Within DD-RSH-CAM, a K interstitial in cubic ordered Ga0.25Al0.75P (#215) (chemically ordered alloy) is found to have a distance from the K atom to its nearest neighbour, Al (charge +1) of 2.64 Å.